Calculated properties

[LDA] PbRuTeO6 in P312, -1% biaxial strain in the (0001) plane: net magnetization = 0.2 μ_B/atom
[TPSSh] H4NF in P63mc, at 12 GPa: computed energy gap = 7.9 eV
[AM05] phenacite-type germanium nitride, (101̄0) biaxial strain, ε = -1%: computed direct gap Eg,dir = 2.323 eV
[MACE-MPA-0 (machine-learned potential)] AgNi₂S₄V in P4̄2m: elastic constant C44 = 6.33 GPa, ν (Hill average) = 0.318, aggregate compressional wave velocity VP = 3.320 km/s, transverse elastic wave velocity in the polycrystal = 1.714 km/s, Debye temperature from elastic constants = 207.1 K
[BEEF-vdW] GaMnRh₂ in Fm3̄m, under uniaxial strain of +1.5% in the [001] direction: near-Fermi-level density of states (DOS, window half-width ≈ 0.2 eV) = 0.691 states/eV per atom, mean carrier speed at the Fermi energy = 2.374 10⁵ m/s, spin polarization near EF = 73.41 %, highest spin moment of any atom = 3.571 μB, total energy per atom referenced to zero strain = 1.476 meV atom⁻¹, applied uniaxial stress (σ > 0 for tension) = 2.227 GPa
[GGA-PBEsol] AlRu₃Ti₂ in Cmmm: mean atomic volume = 14 Å^3/atom
[HSE] AgCd₂InS₄ in I4̄2m, P = 6 GPa (remark: without LO-TO splitting): highest phonon wavenumber at q = 0 (without LO–TO splitting) = 348 cm⁻¹
[GGA-PBEsol] HfP₄Pt₄Ti₂ in I4̄2m: Debye temperature from elastic constants = 262.3 K
[GGA-PBEsol] InLaS₃ in Pnma: bulk modulus K = 70 GPa
[PET-MAD-S 1.6 (machine-learned potential)] Ca₄GaP in P4/mmm: elastic constant C44 = 15.35 GPa, ν (Hill average) = 0.282, aggregate compressional wave velocity VP = 4.921 km/s, transverse elastic wave velocity in the polycrystal = 2.711 km/s, Debye temperature from elastic constants = 290.8 K
[r2SCAN+D4] Ga₂SSi in I4̄2d, under uniaxial strain of +1% in the [100] direction: lowest q = 0 optical phonon frequency ν_opt (minus sign if imaginary) = 84.30 cm⁻¹, average high-frequency dielectric constant = 10.19, isotropically averaged refractive index n(λ → ∞) = 3.192
[GGA-PBEsol] B₆Sc₂W in P6/mmm: near-Fermi-level density of states (DOS, window half-width ≈ 0.2 eV) = 0.113 states/eV per atom, G_VRH = 242.2 GPa, Hill Young's modulus EH = 550.1 GPa, elastic constant C11 = 612.7 GPa, elastic constant C12 = 55.53 GPa, elastic constant C13 = 129.6 GPa
[GGA-PBEsol] magnesium boron nitride in P4/mmm, initialized in the P4/mmm phase (remark: without LO-TO splitting): highest phonon wavenumber at q = 0 (without LO–TO splitting) = 1740 cm⁻¹
[LDA+SOC] IrMnTe in F4̄3m: net magnetization = 1.3 μ_B/atom
[PBEsol0+SOC] AgLiO₄ThTl₂ in Cm: lowest q = 0 optical phonon frequency ν_opt (minus sign if imaginary) = 44.56 cm⁻¹
[GGA-PBEsol] CuPt₂Zn in Cmmm (remark: without LO-TO splitting): highest phonon wavenumber at q = 0 (without LO–TO splitting) = 238 cm⁻¹